W3Nb2 in C2/m, on the lattice of W3Mo2 | DFT-PBEsol | average nearest-neighbour interatomic distance: 2.712 Å | mean Nb-site bond distance (CN = 8): 2.726 Å
ZrCuLa$_2$S$_6$ in #225, in the La$_2$CuTiS$_6$ lattice | DFT-PBEsol | average nearest-neighbour interatomic distance: 2.456 Å | mean Zr-site bond distance (CN = 6): 2.393 Å
PdMg in #221, in the MgAg lattice | DFT (r2SCAN) | average nearest-neighbour interatomic distance: 2.857 Å | mean Pd-site bond distance (CN = 8): 2.857 Å
TiAl$_2$BaO$_6$ in #123, in the BaAl$_2$HfO$_6$ lattice | DFT-PBE | average nearest-neighbour interatomic distance: 2.008 Å | mean Ti-site bond distance (CN = 12): 2.528 Å